| Crystal | Symmetry | System | Theory | Remark | Result | experimental value |
|---|---|---|---|---|---|---|
| Hg₃SeTe₂ | No. 156 | neutral H interstitial, 24 atoms per supercell, pure elements as reference | DFT-LDA | doubtful: it includes the strain energy of another functional's geometry | formation energy E_f 0.58 eV | - |
| InGaSe2 | R3m | - | DFT-LDA | - | calculated minimum direct band gap 0.156 eV | - |
| TaNbN₂ | No. 7 | - | GGA-PBEsol | - | Voigt–Reuss–Hill shear modulus 260.2 GPa; Young's modulus E in the Hill approximation 626.1 GPa; maximum zone-centre phonon frequency ω_max of the modelled cell 600.8 cm⁻¹; NbN–TaN mixing energy (I41md endmembers as reference) -3.180 meV per atom; Poisson's ratio (Voigt–Reuss–Hill average) 0.203; longitudinal sound velocity v_l (polycrystalline) 7.704 km s⁻¹ | - |
| TaW | No. 10 | (010) face, 6.8 Å thick film | rev-vdW-DF2 | - | density of states within about 0.2 eV of the Fermi energy 0.939 states/eV per atom | - |
| TaWSi₄ | No. 65 | vanadium at the Ta position, 1 in every 6 substituted | r2SCAN meta-GGA | doubtful: it includes the strain energy of another functional's geometry | ΔE_sub -0.07 eV | - |
| TaMnSi | No. 157 | - | GGA-PBE | - | density of states within about 0.4 eV of the Fermi energy 0.646 states/eV per atom; electron spin polarization in an energy window around E_F 20.28 %; largest atomic spin magnetic moment 0.825 μ_B | - |
| Si₂CGe | No. 6 | neutral vacancy on the Ge sublattice (site 1 of 2), 32 atoms per supercell, pure elements as reference | PET-OMAD-S (machine-learned potential) | - | formation energy E_f 1.19 eV | - |
| LaSiGeNbO8 | I-4m2 | - | GGA-PBEsol | - | average ε_∞ 4.724; long-wavelength index of refraction (isotropic average) 2.174; n_e − n_o 0.141 | - |
| AgAl6 | C2/m | Mg substituting for Ag, 1 in 4 | GGA-PBE | doubtful | density of states within about 0.4 eV of the Fermi energy 0.373 states/eV per atom | - |
| AlBN2 | Pmc21 | neutral N vacancy (next to 2 Al and 2 B), 64-atom cell | DFT-LDA | - | cell spin magnetic moment 1 μ_B; largest atomic spin magnetic moment 0.165 μ_B | - |
| AgP₂BiSe₆ | No. 148 | nanosheet, 4 monolayers | r2SCAN+D3(BJ) | - | avg. NN distance r_NN 2.327 Å; thickness between the outermost atoms 23.60 Å; mean layer spacing 6.676 Å | - |
| ScGaO3 | C2/m | N substituting for O (next to 1 Ga and 2 Sc), 16.7% N | GGA-PBEsol | - | a 12.73 Å; unit-cell parameter b 3.183 Å; unit-cell edge length c 6.029 Å; average bond length at the dopant site (3 nearest neighbors) 2.038 Å; change in cell volume per atom 1.953 % | - |
| GeSb₂STe₃ | No. 160 | Bi at the Sb position (next to 6 Te), 1 in every 8 substituted | SevenNet-0 (machine-learned potential) | doubtful: it includes the strain energy of another functional's geometry | ΔE_sub -0.24 eV | - |
| CdZn2SSe2 | P3m1 | (11-20) surface, 10.1 Å film | PBE+D3(BJ) | - | electron affinity 4.00 eV | - |
| Sc₃AlN₄ | No. 166 | (112̄0) face, 7.8 Å thick film | GGA-PBE | - | electron affinity 3.12 eV | - |
| V2Al5 | P4/mbm | - | PET-OMat-S (machine-learned potential) | - | ΔH_f -0.22 eV/atom | - |
| Ta₂VC₃ | No. 71 | (001) face, 13.8 Å thick film | GGA-PBEsol | - | density of states within about 0.2 eV of the Fermi energy 0.589 states/eV per atom | - |
| LiPd₂Sn | No. 225 | Pt at the Pd position, 1 in every 16 substituted | r2SCAN meta-GGA | - | density of states within about 0.4 eV of the Fermi energy 0.378 states/eV per atom | - |
| Pt₆GeSn | No. 123 | - | GGA-PBEsol | - | density of states within about 0.4 eV of the Fermi energy 0.396 states/eV per atom | - |
| InAl | Pm | - | r2SCAN meta-GGA | - | mean atomic volume 21.5 Å^3/atom | - |
| 3R-GaSe | - | nanosheet, 3 monolayers | r2SCAN+D4 | - | electron affinity 3.72 eV | GaSe (phase not stated): electron affinity = 3.35 eV |
| rock-salt ScN | No. 225 | (001) face, 9.0 Å thick film | GGA-PBE | - | VBM depth below vacuum 3.53 eV | - |
| InTe | No. 140 | Br at the Te position, doped at 1 in 16, biaxially strained by +1% in the (001) plane | PET-OMAD-S (machine-learned potential) | - | ΔE_sub -0.51 eV | - |
| gamma-InSe | No. 160 | - | DFT-LDA | - | mean atomic volume 28.2 Å^3/atom | - |
| ZrSSe | - | nanosheet | r2SCAN meta-GGA | - | a 3.750 Å; thickness between the outermost atoms 2.994 Å | - |
| GeSiN₂O | No. 4 | - | GGA-PBE | - | ΔH_f -1.09 eV/atom | - |
| chalcopyrite LiInSe₂ | - | (110) face, 4.2 Å thick film | revTPSS | - | VBM depth below vacuum 6.02 eV | - |
| TaNbO₅ | No. 11 | (010) face, 3.8 Å thick film | HSE06@PBE | - | electron affinity 3.23 eV | - |
| RuCoAl | Cmcm | (001) surface, 10.6 Å film | GGA-PBEsol | - | density of states within about 0.2 eV of the Fermi energy 1.075 states/eV per atom; electron spin polarization in an energy window around E_F -24.56 %; largest atomic spin magnetic moment 1.592 μ_B | - |
| Cd₄P₆ICl | No. 5 | - | revPBE | - | mean atomic volume 24.8 Å^3/atom | - |
| Cd₃Hg₂S₄Se | No. 160 | (112̄0) face, 8.5 Å thick film | GGA-PBE | - | calculated VBM–CBM gap 1.16 eV | - |
| W₂Ni₃Si Laves phase | - | Nb at the W position, Nb doping level: 25% | GGA-PBE | - | density of states within about 0.4 eV of the Fermi energy 1.054 states/eV per atom | - |